A Zn atom (bonded to 4 O at 1.92 to 2.09 Å) in amorphous InGaZnO4 (cooled at 270 K/ps) (defect-free, quenched sample 1) was studied in HSE06 on r2SCAN geometries (remark: such values missed their lab check; a learned potential made the glass), where its electric quadrupole interaction constant C_Q(⁶⁷Zn) equals -21.0 MHz.